Simulation summary

At the SevenNet-l3i5 (machine-learned potential) level, NbSi2C3 (Imm2, #44) shows a formation energy from the elements of -0.05 eV per atom.

At the vdW-DF-C09 level, Hf3Mo3C2N4 (P-3m1, #164) (remark: doubtful: it includes the strain energy of another functional's geometry) shows a formation energy from the elements of -0.78 eV per atom.

According to r2SCAN meta-GGA, ordered PbS0.75Te0.25 (R-3m, #166) has a formation energy from the elements of -0.63 eV per atom.

According to GGA-PBEsol, SrSc2ZrO6 (P4/mmm, #123) has a formation energy from the elements of -2.96 eV per atom.

According to r2SCAN meta-GGA, CrNbTe4 (Cmmm, #65) (remark: doubtful: it includes the strain energy of another functional's geometry) has a formation energy from the elements of -0.27 eV per atom.

At the MACE-MPA-0 (machine-learned potential) level, a sheet of TaWSe4 shows a formation energy from the elements of -0.71 eV per atom.

At the rev-vdW-DF2 level, YAlB2N4 (P-6m2) shows a formation energy from the elements of 0.34 eV per atom.

According to PBE+U, TlV3O2F6 (P21/c, #14) has a formation energy from the elements of -2.75 eV per atom.

At the PET-OMat-S (machine-learned potential) level, MoCrSb4 (P2, #3) shows a formation energy from the elements of 0.16 eV per atom.

At the GGA-PBE level, Cu3PO4F3 (R3) shows a formation energy from the elements of -1.32 eV per atom.

According to r2SCAN meta-GGA, SnSe2O6 (Pa-3) has a formation energy from the elements of -1.17 eV per atom.

According to r2SCAN meta-GGA, Ag2PbSi (P63/mmc) has a formation energy from the elements of 0.58 eV per atom.

At the GGA-PBEsol level, LiIn (Fd-3m, #227) shows a formation energy from the elements of -0.30 eV per atom.

At the revTPSS level, TiPtNi2Si4 (Pm, #6) (remark: doubtful: it includes the strain energy of another functional's geometry) shows a formation energy from the elements of -0.49 eV per atom.

According to DFT-LDA, Ni3Sn2Bi2 (C2/m, #12) has a formation energy from the elements of 0.03 eV per atom.

At the PET-MAD-S 1.6 (machine-learned potential) level, In2Ga5As7 (Cm, #8) (Cm order with 38% unlike pairs) shows a formation energy from the elements of -0.41 eV per atom.

At the SevenNet-0 (machine-learned potential) level, shandite-type Pd3Pb2S2 shows a formation energy from the elements of -0.41 eV per atom.

At the GGA-PBEsol level, honeycomb sodium iridate shows a formation energy from the elements of -1.23 eV per atom.

At the GGA-PBEsol level, GaGe (I-4m2, #119) shows a formation energy from the elements of 0.09 eV per atom.

According to DFT-LDA, Zr3NbO8 (Pmm2, #25) has a formation energy from the elements of -3.59 eV per atom.

At the PBE+U level, LaCr7O12 (C2/m, #12) shows a formation energy from the elements of -2.42 eV per atom.

At the GGA-PBE level, ZrFe6Ga6 (Immm, #71) shows a formation energy from the elements of -0.30 eV per atom.

According to GGA-PBEsol, ZrSiGe2 (P3m1) has a formation energy from the elements of 0.34 eV per atom.

At the GGA-PBE level, YIn3N4 (Cmmm, #65) shows a formation energy from the elements of -0.17 eV per atom.

At the PBE+D3(BJ) level, 1T-TiSe2 (P-3m1) shows a formation energy from the elements of -1.13 eV per atom.

According to GGA-PBEsol, Y3ScO6 (R3, #146) has a formation energy from the elements of -3.64 eV per atom.

At the MACE-MPA-0 (machine-learned potential) level, La3GdO6 (P3m1, #156) shows a formation energy from the elements of -3.59 eV per atom.

At the r2SCAN meta-GGA level, TaOSe (Pmn21) (remark: doubtful: it includes the strain energy of another functional's geometry) shows a formation energy from the elements of -1.54 eV per atom.

According to WC, GeTiO3 (Pm-3m, #221) has a formation energy from the elements of -2.05 eV per atom.

According to PET-MAD-S 1.6 (machine-learned potential), InB5P6 (Amm2) (remark: doubtful: it includes the strain energy of another functional's geometry) has a formation energy from the elements of 0.21 eV per atom.

At the GGA-PBE level, KScTi2O6 (Fm-3m, #225) shows a formation energy from the elements of -2.65 eV per atom.

At the r2SCAN meta-GGA level, beta′-TaRu (started as P4/mmm) shows a formation energy from the elements of -0.34 eV per atom.